DFT results

We ran r2SCAN meta-GGA on Ca2HgOsO6 [R3] and found that its occupation n_5d per Hg atom is 9.8, its occupied Hg 5d band center relative to the valence band maximum is -6.51 eV, its occupation n_5d per Os atom is 5.0, its occupied Os 5d band center relative to the valence band maximum is -5.35 eV, its occupation n_2p per O atom is 5.0 and its occupied O 2p band center relative to the valence band maximum is -3.57 eV.
When Ba3Ag2In9 [Immm] is calculated with r2SCAN meta-GGA, the Ba 5d partial density of states at the Fermi level per eV per Ba atom is 0.34, the Ag 4d partial density of states at the Fermi level per eV per Ag atom is 0.035, the In 5s partial density of states at the Fermi level per eV per In atom is 0.044 and the In 5p partial density of states at the Fermi level per eV per In atom is 0.24.
We ran r2SCAN meta-GGA on Mg2Ir3In [Cmmm] and found that its occupation n_5d per Ir atom is 8.4, its normalized first moment of the occupied Ir 5d projected density of states about EF is -2.05 eV, its occupation n_5s per In atom is 1.1, its normalized first moment of the occupied In 5s projected density of states about EF is -6.69 eV, its occupation n_5p per In atom is 2.4 and its normalized first moment of the occupied In 5p projected density of states about EF is -3.89 eV.
We ran r2SCAN meta-GGA on TaP2O7 [Pa-3] and found that its occupation n_5d per Ta atom is 2.4, its occupied Ta 5d band center relative to the valence band maximum is -5.87 eV, its occupation n_3p per P atom is 0.9, its occupied P 3p band center relative to the valence band maximum is -9.33 eV, its occupation n_2p per O atom is 4.7 and its occupied O 2p band center relative to the valence band maximum is -7.15 eV.
We ran r2SCAN meta-GGA on Ta2CrMn3 [R-3m] and found that its net spin moment is 0.76 μB per atom.
When YRh2Pt [R-3m] is calculated with r2SCAN meta-GGA, the incompressibility is 186 GPa.
We ran r2SCAN+U on Sr3CoFe2O9 [C2/m] and found that its incompressibility is 149 GPa.
When KNa2PrCl6 [R3] is calculated with HSE06 hybrid DFT (remark: 4f levels left out), the calculated minimum direct energy gap is 6.50 eV.
We ran r2SCAN+rVV10 on C11H12N2O3S [P-1] and found that its electron effective mass along a direction 14° from [100] is 2.8 m₀, its me* (14° from [001]) is 11 m₀ and its electron effective mass at 14° from the normal to the ac plane is 21 m₀.
When C17H10N4O5 [C2/c] is calculated with r2SCAN+rVV10, the electron effective mass is 4.80 m₀.
We ran r2SCAN+rVV10 on Cs6I3Cl2F [C2/m] and found that its occupation n_2p per F atom is 5.9 and its occupied F 2p band center relative to the valence band maximum is -1.79 eV.
We ran r2SCAN meta-GGA on Pd4PtIn5 [P4/mmm] and found that its N(EF) with SOC is 0.31 per eV per atom.
When Mn2P2S7 [C2] is calculated with r2SCAN meta-GGA, the first-order pressure coefficient of the electronic gap is -23.3 meV/GPa, the calculated band gap volume deformation potential is 0.59 eV, the log-log slope of magnetic moment versus volume is 0.07 and the bulk modulus is 25.2 GPa.
We ran r2SCAN meta-GGA on TiTaN [P3m1] and found that its ρλ figure of merit along the worst transport axis is 24.1 ×10⁻¹⁶ Ω m².
We ran r2SCAN meta-GGA on ScNiAl5 [P4/mmm] and found that its ⟨ε2^inter⟩ (800–2500 nm) is 17.
When CaCd2As2 [P-3m1] is calculated with r2SCAN shifted to the HSE06 gap, the ordinary-ray index of refraction at a wavelength of 589 nm is 3.78 and the index of refraction along c at a wavelength of 589 nm is 3.82.